Within r2SCAN+rVV10, monoclinic ZnIn5Te8 (space group C2) is found to have a formation energy of -0.40 eV atom⁻¹.
Within r2SCAN+rVV10 shifted to the HSE06 gap, CeAgTeSe (space group R-3m) is found to have a refractive index in the long-wavelength limit of 2.66, an electronic dielectric constant of 7.09, a n(589 nm) of 2.87, a long-wavelength Δn of 0.026, a Δn(589 nm) of 0.031 and a photon energy hν at the 1 per micron onset of direct absorption of 2.43 eV.
Within r2SCAN+U, trigonal Pa2NpO6 (space group P-3m1) is found to have a wavelength at the reflectance minimum of 520 nm and a reflectivity at the dip wavelength of 11 %.
Mn2CoIr9 (space group P4/mmm) was studied in r²SCAN, where its resistivity–mean free path product along the worst axis equals 19.5 ×10⁻¹⁶ Ω m².
Within r2SCAN+U, monoclinic Sr2CoRuO6 (space group C2/m) is found to have an average Bader volume of Sr of 15.4 Å^3, an average Bader volume of Co of 7.4 Å^3, an average Bader volume of Ru of 9.5 Å^3 and an average Bader volume of O of 12.0 Å^3.
SrHf(AsO4)2 (space group C2/m) was studied in r2SCAN shifted to the HSE06 gap, where its n (E ∥ b, λ = 589 nm) equals 1.73, its refractive index at 589 nm in a direction 5° from the a axis equals 1.74 and its 589 nm index of refraction with vibration direction nearly normal to (001) equals 1.77.
KBiP2S6 (space group P21) was studied in r²SCAN, where its hole effective mass mh* at 17° from [001] equals 1.2 m_e, its hole effective mass at 17° from the normal to the bc plane equals 2.1 m_e and its hole effective mass along [010] equals 5.3 m_e.
Within r²SCAN, hexagonal ZrRhGa (space group P-62m) is found to have a second-order elastic constant C11 of 246 GPa, a second-order elastic constant C12 of 121 GPa, a second-order elastic constant C13 of 148 GPa, a second-order elastic constant C33 of 157 GPa and a second-order elastic constant C44 of 72.3 GPa.
Within r²SCAN, rhombohedral Tl2Zn3TcF12 (space group R-3m) is found to have a calculated bandgap of 2.79 eV.
Within r²SCAN, Y4SnGe2 (space group I-42d) is found to have an Y 4d electron count per atom (filled states) of 2.0, an EF-referenced center of mass of the occupied Y 4d partial DOS of -2.29 eV, a Sn 5s electron count per atom (filled states) of 1.3, an EF-referenced center of mass of the occupied Sn 5s partial DOS of -7.58 eV, a Sn 5p electron count per atom (filled states) of 3.2 and an EF-referenced center of mass of the occupied Sn 5p partial DOS of -2.11 eV.
AgPSe3F6 (space group C2/m) was studied in r2SCAN+rVV10, where its average Bader volume of Ag equals 20.4 Å^3, its average Bader volume of P equals 2.1 Å^3, its average Bader volume of Se equals 24.7 Å^3 and its average Bader volume of F equals 13.5 Å^3.
Within r²SCAN, tetragonal Ti2VAlC (space group P4/mmm) is found to have a Fermi-level DOS projected onto Ti 3d orbitals (per eV per Ti atom) of 0.43, a Fermi-level DOS projected onto V 3d orbitals (per eV per V atom) of 0.30, a Fermi-level DOS projected onto Al 3p orbitals (per eV per Al atom) of 0.038 and a Fermi-level DOS projected onto C 2p orbitals (per eV per C atom) of 0.015.
orthorhombic CuPtSnS4 (space group Imma) was studied in r²SCAN, where its volume equals 19.2 Å3/atom.
Ba2Ti6O11N2 (space group Cm) was studied in r2SCAN shifted to the HSE06 gap, where its photon energy hν at the 1 per micron onset of direct absorption equals 3.55 eV, its calculated energy difference ΔE (absorption onset minus band gap) equals 0.03 eV, its photon energy hν at the 10 per micron onset of direct absorption equals 3.72 eV, its linear absorption coefficient (direct transitions, 589 nm) equals 0.00 per μm and its photovoltaic efficiency limit of a 0.5 μm film from direct optical transitions equals 1.0 %.
tetragonal Nb4Ru5Zn (space group P4/mmm) was studied in r²SCAN, where its saturation magnetic polarisation Js equals 0.067 T and its spin polarization at the Fermi level equals 42 %.
tetragonal Fr2NbOCl5 (space group I4mm) was studied in r2SCAN+rVV10, where its ab-plane effective electron mass equals 1.5 m_e and its electron effective mass along [001] equals 11 m_e.
Within r²SCAN, orthorhombic Y4C2Sb (space group Cmcm) is found to have a number of electrons per f.u. not assigned to any atom of 0.10.
monoclinic Y6BiSb2Se3 (space group C2/m) was studied in r2SCAN+rVV10, where its 400–700 nm absorption cross section per volume of a sphere in water in the small-particle limit equals 13 μm²/μm³ and its 700–1350 nm absorption cross section per volume of a sphere in water in the small-particle limit equals 16 μm²/μm³.
Within r²SCAN, rhombohedral YPd4Zn3 (space group R-3m) is found to have a ⟨q_Bader⟩(Y) of 1.75 e, a ⟨q_Bader⟩(Pd) of -0.71 e and a ⟨q_Bader⟩(Zn) of 0.36 e.
Within r²SCAN, Ba2Sr3Sn4 (space group P21/c) is found to have a first-neighbor distance r(Sn–Sn) of 2.90 Å, a minimum Sr–Sn interatomic distance of 3.40 Å and a minimum Ba–Sn interatomic distance of 3.60 Å.
Sr6Zn5Ga (space group Cmmm) was studied in r²SCAN, where its second-order elastic constant C44 equals 23.7 GPa, its second-order elastic constant C55 equals 24.2 GPa and its second-order elastic constant C66 equals 14.9 GPa.
hexagonal ordered Hf0.5Ti0.5Pd2Al (space group P-6m2) was studied in r²SCAN, where its Im ε_inter at ħω = 0.5 eV equals 23, its Im ε_inter at ħω = 0.75 eV equals 28, its Im ε_inter at ħω = 1 eV equals 21, its Im ε_inter at ħω = 1.25 eV equals 16, its Im ε_inter at ħω = 1.5 eV equals 22 and its Im ε_inter at ħω = 2 eV equals 19.
tetragonal In2AlSb3 (space group I-4m2) was studied in r2SCAN+rVV10, where its Sb 5p electron count per atom (filled states) equals 3.6 and its centre of gravity of the occupied Sb 5p states with respect to the top of the valence band equals -2.60 eV.
Within r²SCAN, monoclinic Ag3In (space group C2/m) is found to have a N(EF) of 0.27 per eV per atom.